Simulation summary

V_O defect in the interface region of a-HfO₂ on a-SiO₂, interface model 2, 1.2 Å into the amorphous SiO2 from interface 1, total charge 0, reaction: Si-Si + H2 → Si-H + H-Si / r2SCAN+rVV10 (remark: one path at one site in one model; an end point may not be fully relaxed; may include a change elsewhere in the stack; not checked against measurements) / energy of the initial state relative to the neutral site alone and H2 in the gas: -0.15 eV / energy of the transition state relative to the neutral site alone and H2 in the gas: 2.27 eV